Calculated properties

At the vdW-DF2 level, H<sub>2</sub>Se/NiSi(010), clean surface, Pnma setting (b shortest) (undissociated, 0.89 molecules/nm²) (remark: the thin slab distorts; the surface is metastable, as it has a lower form; at best metastable, as a reacted form is lower in r2SCAN+rVV10) shows a shortest bond from adsorbate Se to surface Ni of 2.66 Å.